First-principles data

Compound  Symmetry  Theory  Volume per atom [A^3/atom]
Ru3IrHgSb9Te3  R3  DFT-r2SCAN  24